DFT results

formula  space group  method  remark  energy of mixing from KNaCd2BiSb and KNaZn2BiSb in the P3m1 structure [meV/atom]
ordered KNaZn0.5Cd1.5BiSb  Cm  DFT-PBEsol  -  4.362
ordered KNaZn1.5Cd0.5BiSb  Cm  DFT (LDA)  doubtful: it includes the strain energy of another functional's geometry  1.627